[r2SCAN on r2SCAN+rVV10 geometries] substrate-free ZrO2 film with a thickness of 6 cation layers, cut parallel to the (001) plane of the polar Pca21 crystal, polar along c, 1×2 in-plane supercell, 2 ion pairs adsorbed (OH⁻ on the positive side, H⁺ on the negative side), 1 substitutional calcium on zirconium sites and 1 oxygen vacancy per 53 Å² supercell, dopants in the cation plane nearest the negative polar surface (remark: the same calculation in r2SCAN+rVV10 missed its lab check; includes a lasting rearrangement of the host; includes a rearrangement of a face with the dopants in the middle): segregation energy per Ca atom from the film center, negative if favored = -0.701 eV per Ca